S2Se2TaW [P3m1] by GGA-PBEsol → density of electronic states g(E) within roughly 0.4 eV on either side of the Fermi level 0.354 states/eV per atom
AsGaInSb [P3m1], Pb_In (next to 1 As and 3 Sb), 1 in every 8 substituted by revTPSS → density of electronic states g(E) within roughly 0.4 eV on either side of the Fermi level 0.126 states/eV per atom
Pb3Y5 [P63/mcm] by GGA-PBEsol → density of electronic states g(E) within roughly 0.4 eV on either side of the Fermi level 0.672 states/eV per atom
Hf3ZrC3N [R3m], P substituting for C (site 3 of 3), 1 in 12 by GGA-PBEsol → density of electronic states g(E) within roughly 0.4 eV on either side of the Fermi level 0.195 states/eV per atom
Au4Cu5Zn3 [P321] by DFT-LDA → density of electronic states g(E) within roughly 0.4 eV on either side of the Fermi level 0.274 states/eV per atom, ΔH_mix relative to Cu3Zn (P-6m2) and Au3Zn (P-6m2) 19.99 meV per atom
In3AsSb2 [P3m1], Pb substituting for In (next to 1 As and 3 Sb), 1 in 12 by GGA-PBEsol → density of electronic states g(E) within roughly 0.4 eV on either side of the Fermi level 0.127 states/eV per atom
Al2C2TiW3 [P3m1] by r2SCAN meta-GGA → density of electronic states g(E) within roughly 0.4 eV on either side of the Fermi level 0.426 states/eV per atom
GeSi3Ti3Zr [Pm], neutral V_Ti (site 1 of 3), 32-site supercell by r2SCAN meta-GGA → density of electronic states g(E) within roughly 0.4 eV on either side of the Fermi level 0.435 states/eV per atom
LaPd2Sb2 [P4/nmm] by WC → density of electronic states g(E) within roughly 0.4 eV on either side of the Fermi level 0.402 states/eV per atom
Mo5Ta [Cmmm], Pb_Mo (next to 4 Mo and 4 Ta), 20% Pb doping by r2SCAN meta-GGA → density of electronic states g(E) within roughly 0.4 eV on either side of the Fermi level 0.791 states/eV per atom
AsGaIn2P2 [P4mm] by PBE+D4 → density of electronic states g(E) within roughly 0.4 eV on either side of the Fermi level 0.377 states/eV per atom
InRu [Pm-3m], Hf substituting for In, 1 in 16 by rev-vdW-DF2 (remark: doubtful) → density of electronic states g(E) within roughly 0.4 eV on either side of the Fermi level 0.857 states/eV per atom
A15 GeNb3 by PW91 (remark: doubtful) → density of electronic states g(E) within roughly 0.4 eV on either side of the Fermi level 1.025 states/eV per atom
Mo2NbO8V [Pmmm], Bi_Mo (site 1 of 2), 25% Bi doping by GGA-PBEsol → density of electronic states g(E) within roughly 0.4 eV on either side of the Fermi level 0.573 states/eV per atom, spin polarisation near the Fermi level 27.74 %
AlNaSi [P4/nmm], Sn_Al, 1 in every 8 substituted by TPSS → density of electronic states g(E) within roughly 0.4 eV on either side of the Fermi level 0.157 states/eV per atom
Cd2SnSSe2 [P3m1] by SCAN (remark: doubtful) → density of electronic states g(E) within roughly 0.4 eV on either side of the Fermi level 0.058 states/eV per atom